formula & space group & case & functional & remark & result \\
\hline
(0001)-oriented hexagonal La2O3 with a hydroxylated surface carrying 10.0 OH sites per nm² & - & surface O atom (bonded to H and 2 La, and to Ti of the adsorbate; 0.1 Å above the adsorbate-free surface's top heavy atom) beside the adsorbed product of the step O-Ti(NMe2)3* + H2O → O-Ti(NMe2)2(OH)* + HNMe2 (earlier: Ti(NMe2)4 binds at O-H and loses NMe2 as HNMe2), coverage 0.83 per nm² & r2SCAN on r2SCAN+rVV10 geometries & one of several forms of this termination; the surface is metastable, as it has a lower form; the product may have lower forms & ground-state QTAIM charge of O -1.31 e \\
hydroxylated m-HfO2(-111) slab with 2.3 singly coordinated and 2.3 bridge-bonded OH groups per nm² of surface & - & surface O atom (bonded to Hf, and to Hf of the adsorbate; accepting an H bond from O; 0.1 Å above the adsorbate-free surface's top heavy atom) beside the adsorbed product of the step O-Hf(OtBu)3* + H2O → O-Hf(OH)(OtBu)2* + tBuOH (earlier: Hf(OtBu)4 binds at O-H and loses OtBu as tBuOH), coverage 0.76 per nm² & r2SCAN on r2SCAN+rVV10 geometries & the product may have lower forms & ground-state QTAIM charge of O -1.24 e; net Bader charge of the core-ionized oxygen atom, core-hole charge included -0.74 e \\
monoclinic ZrO2 & P21/c & F on O's site next to Ga on Zr's site, charge -2, on the O site with 3 Zr at 2.05 to 2.16 Å & r2SCAN & - & net Bader charge of one oxygen atom located 3.6 Å from the center of the defect, for the lower-valued of 2 kinds of site there -1.37 e; O Bader charge averaged over 2 atoms of the type with the higher signed value among 2 types 3.6 Å from the defect center -1.31 e; Bader charge of one Zr atom 4.0 Å from the defect center 2.63 e \\
SiO2(101) (α-cristobalite, single SiOH: 4.9 nm⁻²) & - & surface O atom (bonded to Si, and to B of the adsorbate; 0.3 Å below the adsorbate-free surface's top heavy atom) beside the adsorbed product of the step O-H* + B(OEt)3 → O-B(OEt)2* + EtOH, coverage 0.61 per nm² & r2SCAN on r2SCAN+rVV10 geometries & the product may have lower forms & ground-state QTAIM charge of O -1.62 e; net Bader charge of the core-ionized oxygen atom, core-hole charge included -0.91 e \\